First-principles data

B2GP-PLYP-D3(BJ)//ωB97X-D3(BJ) run on the gas-phase dissociative electron attachment e⁻ + HfFCl → HfCl⁻ + F (remark: not checked against measurements) finished: thermochemical threshold Eth(0 K) = 6.49 eV
LDA on PBEsol geometries run on Cu (space group Fm-3m), randomly placed Si atoms on Cu sites, 2.9 per 100 lattice sites finished: density of states at the Fermi level = 0.30 states/(eV atom)
r2SCAN+rVV10 run on wurtzite ZnO with Cd on 50% of the cation sites, stress-free, one quasi-random Zn24Cd24O48 cell (remark: the gap is narrow, which makes responses unsure) finished: effective polar-mode frequency perpendicular to the c-axis = 372 cm^-1, c-axis effective polar phonon wavenumber = 338 cm^-1
optB88-vdW//rev-vdW-DF2 run on *Al(C2H5)3 + *NiCl2 → *Al(C2H5)3Cl + *NiCl on the mixed Al/Ni-terminated NiAl(110) surface (remark: this method puts whole depositions too far uphill) finished: ΔEr (each adsorbed species calculated separately) = 0.18 eV